First-principles data

crystal & system & method & remark & result \\
\hline
free-standing (111) slab of polar orthorhombic (Pca21) HfO$_2$ with 2 cation layers & polar along c, both faces bare & PBEsol on r2SCAN+rVV10 geometries & not checked against measurements; includes the effect of the field from its faces' net charge & slab energy in excess of the bulk crystal divided by the total area of both surfaces 1.284 J/m2; total energy relative to the bulk m-phase (P21/c) 959.7 meV per cation \\
free-standing (011) slab of polar orthorhombic (Pca21) Hf$_{0.5}$Zr$_{0.5}$O$_2$ with 8 cation layers & polar axis c, Hf and Zr in alternate planes, at -1.5% biaxial strain, bare, faces named by its polarization as cut & LDA on r2SCAN+rVV10 geometries & not checked against measurements; the film left that phase as it relaxed, and what it became depends on the search & (E$_{slab}$ − N·E$_{bulk}$)/(2A), with E$_{bulk}$ at the same strain as the slab 1.494 J/m2; E − E$_{bulk}$(monoclinic P21/c, unstrained) 464.1 meV per cation; vacuum level of the positively polarized surface relative to the negatively polarized surface 0.00 eV \\
free-standing (100) slab of polar orthorhombic (Pca21) ZrO$_2$ with 8 cation layers & polar axis along c, in-plane lattice parameters relaxed, areas refer to the as-cut cell, clean surfaces & PBEsol on r2SCAN+rVV10 geometries & not checked against measurements; the film left that phase as it relaxed, and what it became depends on the search & slab energy in excess of the bulk crystal divided by the total area of both surfaces 1.105 J/m2; total energy relative to the bulk m-phase (P21/c) 274.2 meV per cation; vacuum-level difference ΔE$_{vac}$ between the two sides (absolute value) 0.00 eV \\